First-principles data

r2SCAN+rVV10 gives PaO(BO3) [No. 51] a net moment of 0.0 μB/atom.

r²SCAN gives Al2Te3 [No. 9] a net moment of 0.0 μB/atom.

r²SCAN gives NiTh2O4 [No. 164] (remark: the magnetic order is undecided) a net moment of 0.1 μB/atom.

r2SCAN+rVV10 gives Cd4(BH4)Br7 [P3m1] a net moment of 0.0 μB/atom.

r2SCAN+U predicts that Y2Cu2O5 [No. 33] (remark: the magnetic order is undecided) has a net moment of 0.0 μB/atom.

GGA-PBEsol gives Ta6Nb3Hg3N4 [No. 162] a net moment of 0.0 μB/atom.

r²SCAN gives Cr3C2 [No. 70] a net moment of 0.0 μB/atom.

r²SCAN predicts that Co7Al [Fm-3m] has a net moment of 1.5 μB/atom.